MgV2O6 [#12], (110) slab, t_film = 9.6 Å
functional: r2SCAN meta-GGA
ionization potential: 7.74 eV

Ga2SeS [#164], sheet, layer count 3
functional: vdW-DF2
remark: doubtful
ionization potential: 5.85 eV

YNbO4 [#13], (001) slab, t_film = 8.0 Å
functional: HSE06@PBE
ionization potential: 8.41 eV

Li2HfO3 [#15], (010) slab, t_film = 8.9 Å
functional: DFT (PBE)
ionization potential: 5.60 eV

NaCl-type CsI, (001) slab, t_film = 15.6 Å
functional: r2SCAN meta-GGA
ionization potential: 5.67 eV
measured: CsI (Pm-3m): ionisation energy 6.4 eV (photoemission threshold)

Al2PAs [#160], (11-20) slab, t_film = 13.8 Å
functional: DFT-LDA
ionization potential: 5.65 eV

Bi3SbSe3Te3 [#6], sheet, 1-layer-thick film
functional: PBE+D3
remark: doubtful
ionization potential: 5.69 eV

In5GaTe4Se2, sheet
functional: PBE+rVV10L
ionization potential: 5.51 eV

Si2CGe [#156], (11-20) slab, t_film = 3.5 Å
functional: DFT (PBE)
ionization potential: 4.82 eV

Cd2SSe [#156], (11-20) slab, t_film = 6.3 Å
functional: DFT (PBEsol)
ionization potential: 5.95 eV

rutile-type ZrO2 [P42/mnm], (100) surface, 9.7 Å film
functional: r2SCAN meta-GGA
ionization potential: 7.87 eV

Cu2InScO4 [P-3m1], (11-20) surface, 6.5 Å film
functional: r2SCAN+D3(BJ)
ionization potential: 4.49 eV

wurtzite SiC, (10-10) slab, 8.0 Å film with H-terminated surfaces
functional: DFT-LDA
ionization potential: 5.11 eV

Ge3C [#186], (11-20) slab, t_film = 9.1 Å
functional: DFT (PBE)
ionization potential: 4.34 eV

β-Ga2O3, (100) slab, t_film = 12.1 Å
functional: RPBE
ionization potential: 6.86 eV

Pb5S4Se [#12], (100) slab, t_film = 18.5 Å
functional: HSE06@PBE
remark: doubtful: the step to a band edge, which was taken from another method's bands, may not hold here
ionization potential: 4.92 eV